{"formula": "Bi2O2(SO4)", "sg": "C2/c", "case": "(31-1) facet", "xc": "r2SCAN", "surface energy [J/m2]": 0.46}